lead zirconate titanate 50/50 in P4mm, +1% uniaxial strain along [100]
functional: MACE-MPA-0 (machine-learned potential)
strain-induced change in total energy: 0.430 meV per atom
longitudinal stress in uniaxial tension (+) or compression (−): 0.994 GPa